formula; space group; method; remark; result
orthorhombic Sc7Zr2 intermetallic; Cmcm; r2SCAN; -; "stiffness coefficient c44 37.7 GPa; stiffness coefficient c55 37.9 GPa; stiffness coefficient c66 36.0 GPa"
tetragonal Zr2RuPd intermetallic; P4/mmm; r2SCAN; -; "stiffness coefficient c11 244 GPa; stiffness coefficient c12 121 GPa; stiffness coefficient c13 143 GPa; stiffness coefficient c33 208 GPa; stiffness coefficient c44 45.3 GPa; stiffness coefficient c66 41.4 GPa"
tetragonal MgCo4P2 (magnesium cobalt phosphide); P42/mnm; r2SCAN; -; "stiffness coefficient c11 255 GPa; stiffness coefficient c12 157 GPa; stiffness coefficient c13 125 GPa; stiffness coefficient c33 270 GPa; stiffness coefficient c44 80.2 GPa; stiffness coefficient c66 117 GPa"
SnRuSe; P21/c; r2SCAN; -; stiffness coefficient c46 -6.0 GPa
monoclinic XeF3; P21/c; r²SCAN+rVV10; -; stiffness coefficient c46 2.9 GPa
rhombohedral Mg3Pd2In2 intermetallic; R-3m; r2SCAN; -; "stiffness coefficient c11 146 GPa; stiffness coefficient c12 102 GPa; stiffness coefficient c13 30.7 GPa; stiffness coefficient c33 104 GPa; stiffness coefficient c44 24.5 GPa; stiffness coefficient c14 0.9 GPa"
monoclinic Zr2Pd3Au4 intermetallic; C2/m; r2SCAN; -; "stiffness coefficient c11 249 GPa; stiffness coefficient c12 140 GPa; stiffness coefficient c13 117 GPa; stiffness coefficient c22 222 GPa; stiffness coefficient c23 156 GPa; stiffness coefficient c33 228 GPa"
α-CsHF2; -; r2SCAN; -; "stiffness coefficient c11 29.9 GPa; stiffness coefficient c12 20.9 GPa; stiffness coefficient c13 15.8 GPa; stiffness coefficient c33 43.3 GPa; stiffness coefficient c44 6.0 GPa; stiffness coefficient c66 12.1 GPa"
orthorhombic La3AuSi3 (lanthanum gold silicide); Imm2; r2SCAN; -; "stiffness coefficient c44 37.8 GPa; stiffness coefficient c55 36.5 GPa; stiffness coefficient c66 58.2 GPa"
cubic Ba12Cu6Al intermetallic; Im-3; r2SCAN; -; "stiffness coefficient c11 28.2 GPa; stiffness coefficient c12 6.6 GPa; stiffness coefficient c44 8.3 GPa"
monoclinic NaFeS2 (sodium iron sulfide); C2/m; r²SCAN+rVV10; elastically unstable; stiffness coefficient c46 3.3 GPa
monoclinic LiSr2Al(CN2)4; C2/c; r2SCAN; elastically unstable; stiffness coefficient c46 2.5 GPa
triclinic C32H36N2; P-1; r²SCAN+rVV10; -; "stiffness coefficient c44 3.0 GPa; stiffness coefficient c55 8.6 GPa; stiffness coefficient c66 5.9 GPa; stiffness coefficient c14 2.1 GPa; stiffness coefficient c15 2.6 GPa; stiffness coefficient c16 1.5 GPa"
monohydrocalcite (CaCO3·H2O); -; r²SCAN+rVV10; -; "stiffness coefficient c11 105 GPa; stiffness coefficient c12 30.9 GPa; stiffness coefficient c13 39.0 GPa; stiffness coefficient c33 92.6 GPa; stiffness coefficient c44 32.3 GPa; stiffness coefficient c14 -0.9 GPa"
trigonal Zr2Co3CuAl2 intermetallic; P3m1; r2SCAN; -; "stiffness coefficient c11 234 GPa; stiffness coefficient c12 79.5 GPa; stiffness coefficient c13 85.8 GPa; stiffness coefficient c33 236 GPa; stiffness coefficient c44 63.2 GPa; stiffness coefficient c14 3.6 GPa"
tetragonal TaIr3Ga2 intermetallic; P4/mmm; r2SCAN; -; "stiffness coefficient c11 457 GPa; stiffness coefficient c12 158 GPa; stiffness coefficient c13 199 GPa; stiffness coefficient c33 394 GPa; stiffness coefficient c44 127 GPa; stiffness coefficient c66 96.3 GPa"